Calculated properties

ordered CuIn0.5Al0.5O2 [C2/m], neutral Al vacancy (V_Al), 32-atom supercell by B3LYP → calculated widest gap near the Fermi level 1.146 eV, calculated gap between filled and empty levels 0.499 eV, net spin moment of the cell 3 μB, largest spin moment on one atom 0.386 μB
Ba3Rh2BiO9 [P-3m1] by hybrid DFT (HSE06) (remark: doubtful: the moment doesn't fit the electron count, so bands are partly filled on this k-mesh) → calculated widest gap near the Fermi level 0.328 eV, calculated gap between filled and empty levels 0.000 eV, largest spin moment on one atom 0.772 μB
MnAt2 [C2/m], neutral At vacancy, 36-atom cell by B3PW91 (remark: doubtful: differences from other cells or methods may come from unequal k-meshes, smearings or other settings) → calculated widest gap near the Fermi level 2.451 eV, net spin moment of the cell 1 μB
In2GaAl3Sb6 [P1] by HSEsol → calculated widest gap near the Fermi level 1.149 eV, calculated gap between filled and empty levels 1.149 eV
VMoF6 [R-3] by GW (G0W0@r2SCAN) → calculated widest gap near the Fermi level 2.040 eV, calculated gap between filled and empty levels 2.040 eV
K2BeGeTe4 [I-4], neutral Te vacancy, 32-atom cell by DFT (r2SCAN) → calculated widest gap near the Fermi level 1.080 eV, calculated gap between filled and empty levels 1.080 eV
CrNiF6 [R-3], Cl substituting for F, 1 in 24 by N12-SX (remark: doubtful) → calculated widest gap near the Fermi level 1.933 eV
ordered AgCl0.75Br0.25 [I-42m], S replacing Cl (S_Cl) (site 2 of 2), substituted fraction x = 1/12 by DFT-PBEsol → calculated widest gap near the Fermi level 0.802 eV, calculated gap between filled and empty levels 0.000 eV
Na2CaSnBr6 [R3] by DFT-PBEsol → calculated widest gap near the Fermi level 3.329 eV, calculated gap between filled and empty levels 3.329 eV
In5GaSe3S3 [P3m1], Si replacing Ga (Si_Ga), substituted fraction x = 1/4 by HSE06+D3(BJ) (remark: doubtful) → calculated widest gap near the Fermi level 0.917 eV, net spin moment of the cell 0.500 μB, largest spin moment on one atom 0.036 μB
AsNbO4 [P-1], Sn substituting for As, 1 in 6 by DSH (remark: doubtful) → calculated widest gap near the Fermi level 1.813 eV
Sr4HfCoO8 [Cmmm], neutral Sr vacancy (V_Sr) (site 1 of 2), 28-atom supercell by r2SCAN+rVV10 → calculated widest gap near the Fermi level 0.330 eV, calculated gap between filled and empty levels 0.330 eV